Computed values

compound  symmetry  system  method  computed minimum vertical band gap [eV]
ScGa2AlN4  Amm2, orthorhombic  -  HSE  3.881
B4CO4  I-4  at 10 GPa  GGA-PBEsol  5.597